DFT results

- D022 HfGa3: DFT (r2SCAN) mean Hf Bader volume 14.9 Å³, mean Ga Bader volume 17.4 Å³
- RaCeBr4 (C2/c): r2SCAN+U mean Ra Bader volume 32.0 Å³, mean Ce Bader volume 22.9 Å³, mean Br Bader volume 38.3 Å³
- C16H12Cl2F2N2 (P21/c, monoclinic): r2SCAN+rVV10 mean C Bader volume 9.4 Å³, mean H Bader volume 6.7 Å³, mean N Bader volume 15.4 Å³, mean Cl Bader volume 28.1 Å³, mean F Bader volume 15.7 Å³
- BaGa2Te4 (Cccm, orthorhombic): r2SCAN+rVV10 mean Ba Bader volume 29.0 Å³, mean Ga Bader volume 17.0 Å³, mean Te Bader volume 44.2 Å³
- PtAu (R-3m, rhombohedral): DFT (r2SCAN) mean Pt Bader volume 16.5 Å³, mean Au Bader volume 16.1 Å³
- LaMg4Pt (Pmma, orthorhombic): DFT (r2SCAN) mean La Bader volume 29.4 Å³, mean Mg Bader volume 14.8 Å³, mean Pt Bader volume 53.2 Å³
- Ti5TaRh4 (P4/mmm, tetragonal): DFT (r2SCAN) mean Ti Bader volume 10.0 Å³, mean Ta Bader volume 21.8 Å³, mean Rh Bader volume 20.2 Å³
- ScZrCoNi (F-43m, cubic): DFT (r2SCAN) mean Sc Bader volume 10.6 Å³, mean Zr Bader volume 14.8 Å³, mean Co Bader volume 19.4 Å³, mean Ni Bader volume 19.6 Å³
- Cr3Co3B4 (Amm2, orthorhombic): DFT (r2SCAN) mean Cr Bader volume 8.5 Å³, mean Co Bader volume 9.9 Å³, mean B Bader volume 7.9 Å³
- Rb6I2Br3 (C2/m): r2SCAN+rVV10 mean Rb Bader volume 33.8 Å³, mean I Bader volume 65.0 Å³, mean Br Bader volume 51.3 Å³
- NiAgAs2 (P-3m1, trigonal): DFT (r2SCAN) mean Ni Bader volume 11.2 Å³, mean Ag Bader volume 18.5 Å³, mean As Bader volume 19.4 Å³
- SrRh2Sb2 (C2/m, monoclinic): DFT (r2SCAN) mean Sr Bader volume 19.6 Å³, mean Rh Bader volume 22.1 Å³, mean Sb Bader volume 25.9 Å³
- C16H15N3O2S (P-1, triclinic): r2SCAN+rVV10 mean C Bader volume 10.1 Å³, mean H Bader volume 6.3 Å³, mean O Bader volume 18.4 Å³, mean N Bader volume 13.7 Å³, mean S Bader volume 5.4 Å³
- Ca2Ga2Sn2O9 (Pbcn, orthorhombic): DFT (r2SCAN) mean Ca Bader volume 11.7 Å³, mean Ga Bader volume 8.6 Å³, mean Sn Bader volume 10.3 Å³, mean O Bader volume 14.3 Å³
- MnAl3 (I4/mmm, tetragonal): DFT (r2SCAN) mean Mn Bader volume 17.1 Å³, mean Al Bader volume 13.4 Å³
- Cr3W(PO4)6 (P1, triclinic): r2SCAN+U mean Cr Bader volume 6.7 Å³, mean W Bader volume 8.4 Å³, mean P Bader volume 2.8 Å³, mean O Bader volume 15.4 Å³
- Pd2CuZn5 (I4/mmm, tetragonal): DFT (r2SCAN) mean Pd Bader volume 16.9 Å³, mean Cu Bader volume 13.3 Å³, mean Zn Bader volume 12.3 Å³
- Ba2PtAg3In4 (P-4m2, tetragonal): DFT (r2SCAN) mean Ba Bader volume 28.1 Å³, mean Pt Bader volume 28.5 Å³, mean Ag Bader volume 26.2 Å³, mean In Bader volume 25.4 Å³
- ScHfFeCo (P4mm): DFT (r2SCAN) mean Sc Bader volume 10.6 Å³, mean Hf Bader volume 13.8 Å³, mean Fe Bader volume 18.4 Å³, mean Co Bader volume 18.7 Å³
- La2Pd4Al3Sn (P-4m2, tetragonal): DFT (r2SCAN) mean La Bader volume 22.3 Å³, mean Pd Bader volume 26.7 Å³, mean Al Bader volume 10.4 Å³, mean Sn Bader volume 22.0 Å³
- BaFe2O(BO3)2 (R32, rhombohedral): r2SCAN+U mean Ba Bader volume 24.6 Å³, mean Fe Bader volume 10.3 Å³, mean B Bader volume 1.7 Å³, mean O Bader volume 17.9 Å³
- La5YGa6 (Cmmm, orthorhombic): DFT (r2SCAN) mean La Bader volume 24.6 Å³, mean Y Bader volume 18.0 Å³, mean Ga Bader volume 28.7 Å³
- Ba4PtI4 (C2/m): r2SCAN+rVV10 mean Ba Bader volume 30.4 Å³, mean Pt Bader volume 47.3 Å³, mean I Bader volume 55.7 Å³
- NiCu14Si (Amm2): DFT (r2SCAN) mean Ni Bader volume 11.4 Å³, mean Cu Bader volume 11.3 Å³, mean Si Bader volume 12.8 Å³